- Pb₂CdSeTe₂ (C2/m), neutral Cd vacancy (next to 6 Te), 36-atom supercell, referenced to the pure elements: LDA formation energy 1.26 eV
- Ca₂Pt₄Zn₃Ga (P4̄m2), neutral interstitial Ca, 30-atom supercell, referenced to the pure elements: HSE06 (remark: doubtful: it includes the strain energy of another functional's geometry) formation energy 2.31 eV
- ordered Al₀.₂₅In₀.₇₅N (Pm3̄m): HSE06 bulk modulus 208 GPa
- HfWTi₂O₈ (Cmmm), neutral Hf antisite on the Ti site, cell size N_atoms = 24: HSE06 density of states within about 0.4 eV of the Fermi level 0.305 states/eV per atom
- Cs₄TlCl₅ (I4), (110) surface, 22.7 Å thick film: HSE06 calculated smallest direct gap 5.149 eV
- InAlNSb (P3m1), neutral N vacancy (next to 1 Al), cell size N_atoms = 32: r²SCAN density of states within about 0.4 eV of the Fermi level 0.199 states/eV per atom
- Rh7Pt5 (C2/m): PBEsol formation energy -0.02 eV/atom
- Ge₃Se₂Te (P2₁/m), Te-site As, 1 out of 8: AM05 (remark: doubtful: it includes the strain energy of another functional's geometry) substitution energy 0.37 eV
- Au₆CuIn₂ (P4₂/mnm), (001) surface, 4.0 Å thick film: PBEsol surface energy 1.03 J/m2
- In₆N₅As (P31m): HSE06 calculated widest gap near the Fermi level 0.372 eV, calculated gap between filled and empty levels 0.372 eV
- Pt₅In (Cmmm), (010) surface, 11.9 Å thick film: optB88-vdW density of states within about 0.2 eV of the Fermi level 0.986 states/eV per atom
- Sc₄CP₂ (Pbam), (010) surface, 15.5 Å thick film: r2SCAN+D3(BJ) work function 2.78 eV
- Fe₆Co₅Ni, (101̄0)-oriented film, ~10 Å thick ({211} of the parent cubic lattice), outermost Fe replaced by Mo: BEEF-vdW (remark: doubtful: the cells may differ in a second way, such as a distortion that only some of them made, so their differences needn't come from the stated change) density of states within about 0.2 eV of the Fermi level 0.929 states/eV per atom, spin polarisation near the Fermi level -37.11 %
- In₂GaAs₃ (C222₁), (110) surface, 11.3 Å thick film: PBEsol mean distance to the nearest neighbour 2.575 Å, distance between the film's outermost nuclei 9.934 Å, shortest distance between two atoms 2.473 Å
- ordered Sn₀.₂₅Ge₀.₅Si₀.₂₅Se₂ (P2), Ge-site Ga (site 2 of 2), 1 out of 8: HSE06 (remark: doubtful: the k-mesh, or the interpolation on it, may be too coarse) calculated widest gap near the Fermi level 2.241 eV
- diindium selenide (P6₃/mmc), neutral Se vacancy, In-rich case, periodic cell with 24 atoms: HSE06 (remark: doubtful: it includes the strain energy of another functional's geometry) formation energy 1.07 eV